Formula & Theory & Remark & Electron Schottky barrier [eV] & Hole Schottky barrier [eV] \\
\hline
P-6m2 MoP(10-10) on P42/mnm CoF2(110) & r²SCAN+rVV10 with HSE06 band edges & this method failed a lab check: a barrier's change between two metals on one substrate & 2.51 & 2.46 \\
RhTe(10$\bar{1}$0) [P6$_3$/mmc]/SiGe(110) [F$\bar{4}$3m] contact & r²SCAN+rVV10 with HSE06 band edges & this method failed a lab check: a barrier's change between two metals on one substrate & 0.813 & 0.195 \\